Calculated properties

compound, space group, system, method, remark, result
Ti2MnIr2CuGa2, P-4m2, -, HISS, -, DOS near EF (about ±0.2 eV) 0.232 states/eV per atom
Zr4MoPd, P4/mmm, -, PBEsol, -, "DOS near EF (about ±0.2 eV) 1.167 states/eV per atom; directionally averaged bare plasma frequency 4.628 eV; bare in-plane plasma frequency ωp,ab 4.909 eV; ħω_p,c 4.007 eV; ρ × λ (directional average) 8.845 10⁻¹⁶ Ω m²; bulk resistivity × MFP, basal plane 7.651 10⁻¹⁶ Ω m²"
BaAl2GaSi, I4mm, -, LDA (VWN), -, DOS near EF (about ±0.2 eV) 0.458 states/eV per atom
La2Al3Ga, Pmm2, on the lattice of La2Al3Si, OFR2, doubtful, DOS near EF (about ±0.2 eV) 0.614 states/eV per atom
Pt3Cu, P63/mmc, -, r²SCAN, -, DOS near EF (about ±0.2 eV) 0.879 states/eV per atom
Cu3Al, I4/mmm, -, r²SCAN-L, -, DOS near EF (about ±0.2 eV) 0.319 states/eV per atom; avg. Fermi velocity vF 9.752 10⁵ m/s
rock-salt TaC, Fm-3m, -0.8% biaxial strain in the (110) plane, HSE03+SOC, -, DOS near EF (about ±0.2 eV) 0.259 states/eV per atom; avg. Fermi velocity vF 11.46 10⁵ m/s; elastic strain energy 3.142 meV atom⁻¹; avg. in-plane stress (+ = tension) -5.878 GPa
alpha-Al, -, +3.38% shear strain between [001] and [110], HSE06, -, DOS near EF (about ±0.2 eV) 0.339 states/eV per atom; avg. Fermi velocity vF 16.16 10⁵ m/s
Ca2MgRu2, Immm, -, HSE06, -, DOS near EF (about ±0.2 eV) 0.264 states/eV per atom
SrVNiAs2, I-4m2, -, N12, -, DOS near EF (about ±0.2 eV) 0.574 states/eV per atom; spin polarisation of the electronic states near the Fermi level 51.68 %; largest on-site spin moment 0.850 μB
TaNbMoRh, F-43m, -, MS2, -, DOS near EF (about ±0.2 eV) 0.965 states/eV per atom; avg. Fermi velocity vF 3.577 10⁵ m/s
V3Pb, Pm-3n, on the lattice of V3Pt, PBEsol, -, DOS near EF (about ±0.2 eV) 1.298 states/eV per atom